At the r2SCAN+U level, ZnMn2MoO6 [R3] shows a magnetization M of 0.0 Bohr magnetons per atom.
According to r2SCAN+D4, O6Sb2U [C2/m, #12] has a magnetization M of 0.0 Bohr magnetons per atom.
At the DFT-LDA level, C3IrMg3N3 [P63/m, #176] shows a magnetization M of 0.0 Bohr magnetons per atom.
At the r2SCAN meta-GGA level, radium manganese thorium oxide (RaMn2ThO6) [Pmc21, #26] shows a magnetization M of 0.8 Bohr magnetons per atom.
At the r2SCAN meta-GGA level, Mg5In [Cm] shows a magnetization M of 0.0 Bohr magnetons per atom.
According to PBE0, CuH4Mn2O10Ti2 [P21/c, #14] has a magnetization M of 0.0 Bohr magnetons per atom.
According to r2SCAN meta-GGA, TmAsS [Pnma] (remark: 4f moments left out) has a magnetization M of 0.0 Bohr magnetons per atom.
According to r2SCAN meta-GGA, KAu4In4 [I4/m] has a magnetization M of 0.0 Bohr magnetons per atom.